Calculated properties

We ran r2SCAN meta-GGA on ordered Mg₀.₅Zn₀.₅Ag (space group Imm2, No. 44) and found that its formation energy is -0.1 eV per atom.
We ran r2SCAN meta-GGA on Mn₁₂Yb₂P₇ (space group P-6, No. 174) and found that its maximum spin moment within an atomic sphere is 3.73 Bohr magnetons.
We ran r2SCAN+rVV10 on Na5Br4Cl (space group Immm) and found that its formation energy is -1.9 eV per atom.
We ran r2SCAN meta-GGA on Ni₈Sc₂P (space group Amm2, No. 38) and found that its electronic DOS at the Fermi energy is 0.69 per eV per atom.
We ran r2SCAN meta-GGA on Ho3Tl5 (space group Cmcm) and found that its hyperbolic bandwidth is 0.00 eV and its absorptive part ε_2 of the interband dielectric function averaged from 800 to 2500 nm is 46.
We ran r2SCAN meta-GGA on AgIO4 (space group I41/a) and found that its ⟨q_Bader⟩(Ag) is 0.86 e, its ⟨q_Bader⟩(I) is 3.32 e and its ⟨q_Bader⟩(O) is -1.04 e.
When Zr₂PbO₂ (space group I4/mmm, No. 139) is calculated with r2SCAN meta-GGA, the absorptive part ε_2 of the interband dielectric function averaged from 800 to 2500 nm is 15.
When ZnPdIrMg (space group Pmmm, No. 47) is calculated with r2SCAN meta-GGA, the DOS at the Fermi level (SOC included) is 0.27 per eV per atom.
We ran r2SCAN+rVV10 on NiY₃Te (space group C2/m, No. 12) and found that its mean Bader basin volume V_Bader of Y is 20.8 Å^3, its mean Bader basin volume V_Bader of Ni is 25.9 Å^3 and its mean Bader basin volume V_Bader of Te is 40.0 Å^3.
We ran r2SCAN meta-GGA on AlZn₄Ag₃La₂ (space group P-4m2, No. 115) and found that its formation energy is -0.3 eV per atom.
When Ba₂SiO₂S₂ (space group P2₁/m, No. 11) is calculated with r2SCAN shifted to the HSE06 gap, the static index of refraction (electronic only) is 1.97, the electronic contribution to the dielectric constant is 3.90, the refractive index at 589 nm is 2.02, the double refraction at long wavelengths is 0.073, the birefringence Δn at 589 nm is 0.081 and the Abbe coefficient is 30.
We ran r2SCAN+U on La4CuMn3O12 (space group P-1) and found that its 3d orbital population per Mn atom (occupied states) is 4.9, its mean energy of the filled manganese 3d states measured from the Fermi level is -4.57 eV, its 2p orbital population per O atom (occupied states) is 4.9 and its mean energy of the filled oxygen 2p states measured from the Fermi level is -3.79 eV.
When Ca₂SiB₂O₇ (space group P-42₁m, No. 113) is calculated with r2SCAN meta-GGA, the valence-band separation E_v1 − E_v2 is 0.00 eV.
When WTi₂Si₆ (space group C222, No. 21) is calculated with r2SCAN meta-GGA, the mean Bader basin volume V_Bader of Ti is 9.4 Å^3, the mean Bader basin volume V_Bader of W is 15.9 Å^3 and the mean Bader basin volume V_Bader of Si is 14.7 Å^3.
We ran r2SCAN meta-GGA on ZnRuNiGe (space group F-43m, No. 216) and found that its 3d-projected local density of states at the Fermi level per eV per nickel atom is 0.58, its 4d-projected local density of states at the Fermi level per eV per ruthenium atom is 0.73, its 3d-projected local density of states at the Fermi level per eV per zinc atom is 0.011, its 4s-projected local density of states at the Fermi level per eV per germanium atom is 0.047 and its 4p-projected local density of states at the Fermi level per eV per germanium atom is 0.26.
When PdSr₂O₄ (space group Pbam, No. 55) is calculated with r2SCAN+SOC, the SOC-induced valence-band spin splitting is 0.00 meV, the coefficient α of the SOC-induced valence-band spin splitting is 0.00 eV Å, the conduction band spin-splitting energy is 0.00 meV and the conduction-band spin-splitting coefficient α is 0.00 eV Å.
When ZnCdPbF₆ (space group P-31c, No. 163) is calculated with r2SCAN meta-GGA, the mean Bader basin volume V_Bader of Pb is 22.5 Å^3, the mean Bader basin volume V_Bader of Cd is 14.7 Å^3, the mean Bader basin volume V_Bader of Zn is 8.6 Å^3 and the mean Bader basin volume V_Bader of F is 15.6 Å^3.
When Y6BeBr10 (space group P-1) is calculated with r2SCAN+rVV10, the saturation magnetization is 0.019 T and the P(E_F) is 11 %.
We ran r2SCAN meta-GGA on FeTaHf₂ (space group P4/mmm, No. 123) and found that its formation energy is 0.0 eV per atom.
We ran r2SCAN meta-GGA on CaAg4In4 (space group I4/m) and found that its formation energy is -0.1 eV per atom.
When C₆H₁₀Ba₂O₁₂S₂ (space group P2₁/m, No. 11) is calculated with r2SCAN+rVV10, the 5p orbital population per Ba atom (occupied states) is 6.0, the occupied Ba 5p band center relative to the valence band maximum is -11.03 eV, the 1s orbital population per H atom (occupied states) is 0.4, the occupied H 1s band center relative to the valence band maximum is -7.02 eV, the 2p orbital population per C atom (occupied states) is 2.7 and the occupied C 2p band center relative to the valence band maximum is -5.00 eV.
As measured, Ca2CO3F2 (Pbcn) has a refractive index of 1.593 (brenkite, at 589 nm, greatest principal value). When brenkite (Ca₂CO₃F₂) is calculated with r2SCAN shifted to the HSE06 gap, the static index of refraction (electronic only) is 1.60, the electronic contribution to the dielectric constant is 2.56, the refractive index at 589 nm is 1.61, the double refraction at long wavelengths is 0.090, the birefringence Δn at 589 nm is 0.094 and the Abbe coefficient is 75.
When Al₂NiMg (space group Pnma, No. 62) is calculated with r2SCAN meta-GGA, the 3d orbital population per Ni atom (occupied states) is 9.0, the mean energy of the filled nickel 3d states measured from the Fermi level is -2.36 eV, the 3p orbital population per Al atom (occupied states) is 2.6 and the mean energy of the filled aluminum 3p states measured from the Fermi level is -3.56 eV.
When V₃Ti (space group Fm-3m, No. 225) is calculated with r2SCAN meta-GGA, the interband ε_2 at 0.5 eV is 43, the interband ε_2 at 0.75 eV is 27, the interband ε_2 at 1 eV is 25, the interband ε_2 at 1.25 eV is 32, the interband ε_2 at 1.5 eV is 23 and the interband ε_2 at 2 eV is 19.
We ran r2SCAN meta-GGA on Ni₆CaGe₄ (space group P-6m2, No. 187) and found that its electronic DOS at the Fermi energy is 0.43 per eV per atom.
When CaInGe (space group C2/m) is calculated with r2SCAN meta-GGA, the interband ε_2 at 0.5 eV is 17, the interband ε_2 at 0.75 eV is 17, the interband ε_2 at 1 eV is 16, the interband ε_2 at 1.25 eV is 24, the interband ε_2 at 1.5 eV is 31 and the interband ε_2 at 2 eV is 27.
When IrNbS₄ (space group Pmn2₁, No. 31) is calculated with r2SCAN+rVV10, the electron band mass is 1.20 m_e.
We ran r2SCAN+U on VMg₃₀CuO₃₂ (space group Pmmm, No. 47) and found that its 3d orbital population per Cu atom (occupied states) is 9.9, its occupied Cu 3d band center relative to the valence band maximum is -0.84 eV, its 3d orbital population per V atom (occupied states) is 3.2, its occupied V 3d band center relative to the valence band maximum is -3.76 eV, its 2p orbital population per O atom (occupied states) is 5.5 and its occupied O 2p band center relative to the valence band maximum is -5.30 eV.
We ran r2SCAN meta-GGA on Pd₃MnLa₂Ge₄ (space group P-4m2, No. 115) and found that its 4d orbital population per Pd atom (occupied states) is 9.2, its mean energy of the filled palladium 4d states measured from the Fermi level is -3.62 eV, its 4s orbital population per Ge atom (occupied states) is 1.4, its mean energy of the filled germanium 4s states measured from the Fermi level is -8.69 eV, its 4p orbital population per Ge atom (occupied states) is 2.9 and its mean energy of the filled germanium 4p states measured from the Fermi level is -2.94 eV.
We ran r2SCAN meta-GGA on In₂Pd₃ (space group P6₃/mmc, No. 194) and found that its d_NN(Pd–In) is 2.72 Å.
We ran r2SCAN shifted to the HSE06 gap on Au₂Na₂P₂S₆ (space group C2, No. 5) and found that its static index of refraction (electronic only) is 2.38, its electronic contribution to the dielectric constant is 5.67, its refractive index at 589 nm is 2.54, its double refraction at long wavelengths is 0.133, its birefringence Δn at 589 nm is 0.233 and its Abbe coefficient is 9.0.
We ran r2SCAN meta-GGA on Sn₂CuPd (space group P2₁/m, No. 11) and found that its hyperbolic bandwidth is 0.00 eV and its absorptive part ε_2 of the interband dielectric function averaged from 800 to 2500 nm is 59.